DFT results

gas-phase dissociative ionization e⁻ + HfCl3(OSiMe3) → HfCl2(OSiMe3) + Cl⁺ + 2 e⁻
functional: B2GP-PLYP-D3(BJ)//ωB97X-D3(BJ)
remark: not checked against measurements
0 K thermochemical threshold energy: 18.24 eV

Ga/Ta co-substituted rutile TiO$_2$ (1 Ga and 1 Ta per 8 f.u., each replacing one Ti), minimum-energy configuration among those examined, no residual stress, sp. gr. Cm
functional: DFT-PBEsol
remark: not checked against measurements
minimum Γ-point optical phonon wavenumber (24-atom cell, without LO/TO splitting): 46 cm⁻¹
frequency of the hardest optical Γ mode in the 24-atom cell with no LO-TO correction: 830 cm⁻¹

In$_3$AlAs$_4$ (P-43m), $\mathrm{Zn_{In}}$, ordered structure, atoms exchanged with the bulk elements
functional: DFT-HSE06
remark: not checked against measurements
ΔH$_f$ (E$_F$ = E$_{VBM}$ + E$_g$/2): 0.44 eV
favoured charge state with the Fermi energy at the middle of the band gap: -1 e
E$_f$(q = -1, E$_F$ = E$_{VBM}$): 0.96 eV

gas-phase dissociation Co(NH2)(chd) → Co(chd) + NH2, chd: 1,3-cyclohexadiene
functional: r2SCAN-D4//ωB97X-D3(BJ)
remark: not checked against measurements; a ground state's spin is unsure
energy required to break the bond at T = 0 K: 3.48 eV

HCl adsorbed on Rh(111) already carrying 7.9 CO adsorbates per square nanometre, slab area 1.01 × 10⁻¹⁴ cm² per cell
functional: rev-vdW-DF2
d(Cl_ads–Rh_surf), shortest: 2.49 angstrom
r(Cl–H) within the adsorbate: 1.35 angstrom

isolated neutral Mn–Nb atom pair, head-on impact, CM-frame energies, lowest electronic state obtained
functional: scalar-relativistic CCSD(T)
remark: not checked against measurements; less sure, as one determinant describes the pair poorly
distance of closest approach at 1 eV: 1.553 angstrom
distance of closest approach at 3 eV: 1.477 angstrom
distance of closest approach at 10 eV: 1.354 angstrom
distance of closest approach at 30 eV: 1.197 angstrom

the first intermediate in the aqueous cleavage of the Si-O bond of SiF3-OH by H3PO4, 3 further explicit waters, etchant at 1 mol/L, associative path; at this point: adduct
functional: ωB97M-V/SMD//B3LYP-D4
WBI of the Si–O bond to the leaving group: 0.68
IAO net charge q(Si) of the central atom: 2.03 e
leaving O atom charge (IAO): -0.86 e

amorphous In-Zn oxide (In:Zn = 1:1), O atom (bonded to 3 In; 2.83 Å from the defect) at interstitial H (charge -1; as a hydroxyl; nearest metals Zn at 2.4 Å, Zn at 2.5 Å, In at 2.5 Å, In at 2.6 Å and In at 2.7 Å)
functional: HSE06 on r2SCAN geometries
remark: such values missed their lab check; a learned potential made the glass; it may ionize in a larger cell; metals trap two of the electrons, and in HSE06 such forms are almost never as stable as charge +1; includes a lasting rearrangement of the glass
C_Q(¹⁷O): 4.89 MHz

aqueous conversion of [Ni(NH3)2(OH)(H2O)3]⁺ (octahedral, triplet) to [Ni(NH3)2(OH)(H2O)]⁺ (square planar, singlet), mass-balanced with liquid-phase water
functional: r2SCAN-D4/SMD//B3LYP-D4 with no outer waters
remark: not checked against measurements
ΔG° at 25 °C: 40.8 kJ mol⁻¹

loss of one F atom from adsorbed PF$_2$ to the Al/Ir-terminated IrAl(110) surface, leaving PF* and F*
functional: harmonic transition-state theory on r2SCAN+rVV10//rev-vdW-DF2
remark: the same calculation in rev-vdW-DF2 missed its lab check on barriers; the saddle has no imaginary mode on a rigid slab; an earlier saddle may be higher
log₁₀ of the forward rate constant k$_f$ (s⁻¹) at 200 °C: 7.7
log₁₀ of the forward rate constant k$_f$ (s⁻¹) at 300 °C: 8.6
log₁₀ of the forward rate constant k$_f$ (s⁻¹) at 400 °C: 9.2

Hf$_{0.5}$Zr$_{0.5}$O$_2$ in space group Pca2₁ (No. 29), Hf$_{16}$Zr$_{16}$O$_{64}$ SQS (one configuration), (001) film strained biaxially by +2%, collective polarization reversal, anions crossing the cation planes, Pbcm-mediated
functional: HSE06 on r2SCAN+rVV10 geometries
theoretical bandgap energy (at the transition state): 5.31 eV

isolated neutral Cs–Hg atom pair, spin treatment: unrestricted, state: lowest found
functional: scalar-relativistic r2SCAN
excess of α over β electrons at an interatomic distance of 2.6 Å: 1
excess of α over β electrons at an interatomic distance of 2.8 Å: 1
excess of α over β electrons at an interatomic distance of 3 Å: 1
excess of α over β electrons at an interatomic distance of 3.25 Å: 1
excess of α over β electrons at an interatomic distance of 3.5 Å: 1
excess of α over β electrons at an interatomic distance of 3.75 Å: 1

reaction in which the F⁻ anion in water splits the Si–N bond of Si(OH)-NH at one vertex of a Si$_4$(NH)$_6$ cage mimicking silicon nitride (all other vertices bearing H), associative pathway, 3 additional explicit waters, etchant concentration 1 mol/L
functional: LC-ωPBE-D3(BJ)/SMD//B3LYP-D4
remark: this method missed its lab check; the change with temperature is unreliable; ωB97M-V's Si-N barriers are far below those from measured etch rates
base-10 logarithm of the per-bond Eyring rate in s⁻¹ at 80 °C and an etchant concentration of 1 mol L⁻¹: 3.3

gaseous Rh(CH2CHCH2)3, p = 10 Pa, p(N$_2$) = 100 Pa
functional: unimolecular rate theory on CCSD(T)//PBE0-D3(BJ)
remark: the same calculation in ωB97M-V missed its lab check on main-group rates; faster routes may be missing
log10(total rate constant/s⁻¹) for single-step unimolecular thermal decomposition at 100 °C: -12.1
log10(total rate constant/s⁻¹) for single-step unimolecular thermal decomposition at 200 °C: -5.3
log10(total rate constant/s⁻¹) for single-step unimolecular thermal decomposition at 300 °C: -1.0
log10(total rate constant/s⁻¹) for single-step unimolecular thermal decomposition at 400 °C: 2.1
thermal decomposition temperature, defined by k = 0.01 s⁻¹ for total one-step unimolecular decomposition: 275 °C

the aqueous cleavage of the Si-N bond of Si(OH)3-NHSiH3 (a cluster model of silicon nitride) by OH⁻ with N(CH3)4⁺, 3 further explicit waters, etchant at 1 mol/L, its parts already together, associative path
functional: LC-ωPBE-D3(BJ)/SMD//B3LYP-D4
remark: this method missed its lab check; the change with temperature is unreliable; ωB97M-V's Si-N barriers are far below those from measured etch rates
log10 of the per-bond transition state theory rate in s⁻¹ at 80 °C with 1 M preformed etchant complex: 3.9

gaseous Mo(CO)4(NMe3), name: tetracarbonyl(trimethylamine)molybdenum
functional: ωB97M-V//ωB97X-D3(BJ)
cation relaxation energy (E$_{rearranged}$ − E$_{neutral}$ geometry): -0.40 eV
energy of the optimised anion relative to the vertically formed anion: -0.23 eV

loss of one F atom from adsorbed TiF$_4$ to the N/Ti-terminated TiN(100) surface, leaving TiF$_3$* and F*
functional: r2SCAN+rVV10//rev-vdW-DF2
remark: the same calculation in rev-vdW-DF2 missed its lab check
activation energy from the adsorbed reactant: 2.15 eV
energy of the activated complex relative to the reactant in the gas phase: -1.52 eV

decomposition of surface-bound CH$_2$CCHC to surface-bound CHCCHC and hydrogen adatom on Ru(10-15)
functional: harmonic transition-state theory on RPBE//rev-vdW-DF2
log₁₀ of the forward rate constant k$_f$ (s⁻¹) at 200 °C: 4.3
log₁₀ of the forward rate constant k$_f$ (s⁻¹) at 300 °C: 5.8
log₁₀ of the forward rate constant k$_f$ (s⁻¹) at 400 °C: 7.0
300 °C reverse rate constant per site at unit coverages, log10(k/s⁻¹): 5.6

bare hexagonal La2O3(0001), reaction Hf(NMe2)4 → Hf(NMe2)3* + NMe2* (dissociative adsorption), 1.20 nm² cell
functional: r2SCAN+rVV10
remark: not checked against measurements
binding energy before reaction (negative if bound): -2.66 eV
reaction energy relative to the separated reactants: -1.65 eV
reaction energy ΔE, separated reactants → product, at the most favorable site found: -1.86 eV

HF-induced Si–Si bond scission in the silicon model cluster Si(SiH$_3$)$_2$(OH)–SiH$_3$ in the aqueous phase, associative pathway, 4 additional explicit waters, etchant concentration 1 mol/L
functional: LC-ωPBE-D3(BJ)/SMD//B3LYP-D4
remark: this method missed its lab check
Gibbs free energy change from the separated reactants to the product complex at 25 °C: -68.0 kJ mol⁻¹

m-hafnium oxide, $\mathrm{Au_{Hf}}$, net magnetization 0 μB (q = +1), 1 μB (q = 0), metastable geometry for q = 0
functional: DD-r2SCAN
remark: one charge is never the lowest (negative U); the host also self-traps holes; such barriers missed their lab check, and real ones can be far lower
classical hole capture barrier at charge 0 from the configuration coordinate diagram: 0.12 eV
Marcus-theory energy barrier to hole capture, initial charge 0: 0.09 eV

an isolated pair of neutral Rh and Re atoms, lowest electronic state found, relative to the separate atoms
functional: scalar-relativistic ωB97M-V
remark: not checked against measurements
interaction energy at a separation of 0.4 Å: 7624.1 eV
interaction energy at a separation of 0.45 Å: 5281.3 eV
interaction energy at a separation of 0.5 Å: 3728.2 eV
interaction energy at a separation of 0.6 Å: 2004.6 eV
interaction energy at a separation of 0.7 Å: 1145.7 eV
interaction energy at a separation of 0.8 Å: 665.9 eV

a-InGaZnO$_4$ model prepared by cooling at 3 K/ps, metal atom (of those within 4 Å) whose 1s level changes most at interstitial H (charge +1)
functional: DFT-r2SCAN
remark: such values missed their lab check, which had only other elements; a learned potential made the glass; some sites include a lasting rearrangement of the glass
mean absolute nuclear quadrupole coupling constant C_Q of indium-115 across 15 sites where that atom is indium: 247 MHz
smallest absolute ¹¹⁵In quadrupole coupling constant C_Q among 15 sites where the atom is In: 139 MHz
magnitude of the ¹¹⁵In NQCC C_Q, highest of 15 In-occupied sites: 359 MHz
1σ scatter of absolute ¹¹⁵In C_Q values over 15 sites occupied by In: 63 MHz
7-site mean of the magnitude of C_Q = eQV_zz/h for In-115 bound to 5 O: 274 MHz
8-site mean of the magnitude of C_Q = eQV_zz/h for In-115 bound to 6 O: 224 MHz

amorphous Ga-Zn mixed oxide with a molar Ga-to-Zn ratio of 5:1, O atom (bonded to 3 Ga and 1 Zn; 2.80 Å from the defect) at an O vacancy (charge +2; the missing O was bonded to 1 Ga and 2 Zn; nearest metals Ga at 2.3 Å, Zn at 2.9 Å, Ga at 2.9 Å, Zn at 2.9 Å and Ga at 3.3 Å)
functional: DFT-r2SCAN
remark: not checked against measurements; a learned potential made the glass; without the cell's charged background, about 0.2 eV higher per unit of positive charge; with the core hole its sign may differ
O 1s XPS binding energy shift (initial-state approximation) referenced to the mean of all O sites in the defect-free film: 0.15 eV
initial-state contribution to the O 1s binding energy shift, referenced to the same atom with no defect present: 0.24 eV